Calculated properties

PBEsol gives a 2D slab of SeTeW (remark: doubtful) an ionization potential of 4.67 eV.